TiMo2NbSe8 (Pmm2) | PBEsol | density of states N(E) averaged over approximately EF ± 0.4 eV: 0.601 states/eV per atom
cubic PtSbTe (P2₁3, No. 198) | r²SCAN+SOC | density of states N(E) averaged over approximately EF ± 0.4 eV: 0.457 states/eV per atom